r2SCAN+D3(BJ) gives Hg<sub>4</sub>TeSO<sub>8</sub> (P2) a mean atomic volume of 17.8 Å³/atom. HLE16 gives Na<sub>3</sub>BiO<sub>4</sub> (I4/mmm) a strong-absorption onset (α = 10 μm⁻¹) of 1.492 eV, a reflectance at 589 nm of 16.69 %, an index of refraction at 589 nm of 2.087, an optical extinction coefficient at a wavelength of 589 nm of 0.701, an index of refraction at 193 nm of 1.621 and an optical extinction coefficient at a wavelength of 193 nm of 0.725. DFT-r2SCAN predicts that Mo<sub>2</sub>AsP<sub>2</sub> (Cm) has a mean P–neighbor distance (4 nearest neighbors) of 2.397 Å and a mean As–neighbor distance (4 nearest neighbors) of 2.477 Å. r2SCAN+rVV10 gives a 2D form of In<sub>2</sub>HfSe<sub>3</sub> (P2<sub>1</sub>/m) (2 monolayers) an electron affinity χ of 3.71 eV. DFT-r2SCAN predicts that Si substituting for Al in CuAlSTe (I212121) (1 in 8) has a cell length a of 5.710 Å, a lattice parameter b of 5.702 Å, a c-axis length of 11.12 Å, a mean dopant-site bond length (CN = 4) of 2.492 Å and a volume change per atom of 0.161 %. N12 gives Rb<sub>2</sub>AsOF<sub>5</sub> (I4mm) (remark: doubtful) a hole effective mass (harmonic mean over directions) of 5.307 mₑ. DFT (LDA) predicts that ordered Cs<sub>0.5</sub>Rb<sub>0.5</sub>NbN<sub>2</sub> (F-43m) has a conduction-band effective mass of 0.33 mₑ. DFT-r2SCAN gives the (10-10) facet of hexagonal Laves phase CeOs<sub>2</sub> (t<sub>film</sub> = 9.2 Å) an average nearest-neighbor distance of 2.710 Å, a separation of the film's two opposite outermost atomic planes of 7.929 Å and a closest atom–atom distance of 2.472 Å. DFT-r2SCAN gives the (100) surface of BaPtPdIn2 (P4/nmm) (9.5 Å film) (remark: doubtful: the cells may differ in a second way, such as a distortion that only some of them made, so their differences needn't come from the stated change) a specific surface energy of 0.75 J m-2. HISS predicts that the (1 0 0) facet of GaAlBAs<sub>3</sub> (Imm2) (t<sub>film</sub> = 3.8 Å) has an electron affinity χ of 3.46 eV. DFT-r2SCAN gives Ge<sub>7</sub>Si<sub>4</sub>C<sub>3</sub> (Cm) a DOS near E<sub>F</sub> (about ±0.4 eV) of 0.072 states/eV per atom. DFT-r2SCAN predicts that the (1 1 0) facet of MnRhCoGa (F-43m) (t<sub>film</sub> = 6.2 Å) has a DOS near E<sub>F</sub> (about ±0.2 eV) of 0.437 states/eV per atom, a spin polarization around the Fermi energy of -6.90 % and a largest local magnetic moment (spin contribution) of 4.026 Bohr magnetons. DFT (LDA) gives Tl<sub>2</sub>InWO<sub>3</sub>F<sub>3</sub> (R3) a computed electronic band gap of 2.54 eV. DFT-PBEsol predicts that the (0001) facet of Ag<sub>3</sub>Zn<sub>3</sub>In (P6<sub>3</sub>/m) (t<sub>film</sub> = 7.0 Å) has a computed electronic band gap of 0.00 eV. r2SCAN+D3(BJ) predicts that 1T-PtS2 (P-3m1) has a cell length a of 3.552 Å, a c-axis length of 5.080 Å, a theoretical density of 7.755 g/cm^3, an average nearest-neighbor distance of 2.387 Å and a mean S–neighbor distance (3 nearest neighbors) of 2.387 Å. When it is measured, a = 3.54, c = 5.02 Å (CdI2 type (C6)) and the density is 7.66 g/cm³ (hexagonal, powder). DFT-HSE06 gives the point defect Te<sub>Se</sub> (site 2 of 3) in Zn<sub>6</sub>SSe<sub>5</sub> (Pmm2) (substituted fraction x = 1/10) a substitution energy of 0.69 eV. DD-RSH-CAM predicts that the point defect Ru<sub>V</sub> in α-V<sub>2</sub>O<sub>5</sub> (Pmmn) (substituted fraction x = 1/8) has a computed E<sub>gap</sub> (HOMO-LUMO) of 3.385 eV, a total spin moment per cell of 1 Bohr magnetons and a largest local magnetic moment (spin contribution) of 0.497 Bohr magnetons. mBEEF predicts that the (11-20) facet of BaHfAs<sub>2</sub> (R-3m) (t<sub>film</sub> = 4.0 Å) has an electron affinity χ of 2.78 eV. SevenNet-l3i5 (machine-learned potential) gives Cu<sub>3</sub>AgZn<sub>2</sub>Si<sub>2</sub>Te<sub>8</sub> (C2) a mean atomic volume of 28.0 Å³/atom. DFT-r2SCAN gives Mg<sub>2</sub>Ga (P-62m) a DOS near E<sub>F</sub> (about ±0.2 eV) of 0.351 states/eV per atom. DFT-PBEsol predicts that Pd<sub>2</sub>AgAuZn (Cmcm) has a mean atomic volume of 15.1 Å³/atom. DFT-r2SCAN predicts that the neutral point defect V<sub>Al</sub> in KAlC<sub>2</sub>O<sub>6</sub> (R-3) (pure-element reservoirs, 40-atom supercell) has a formation energy of 13.23 eV. DFT-r2SCAN gives the neutral point defect Zr<sub>In</sub> in Y<sub>3</sub>In<sub>3</sub>ZrTe<sub>8</sub> (R-3m) (30-site supercell) an average outward relaxation of the first-neighbor shell around the defect of -0.234 Å and a largest displacement magnitude among host-lattice atoms of 0.308 Å. MS-B86bl predicts that CrIrGa<sub>2</sub> (Fm-3m) has a net magnetization of 0.79 Bohr magnetons per atom.